First-principles data

| crystal | space group | method | effective mass of electrons [m₀] |
|---|---|---|---|
| Au3SSe3Ta | R3m | r²SCAN+D3(BJ)-ATM | 0.20 |
| AsBr3Mg3 | Pm | PBEsol | 0.24 |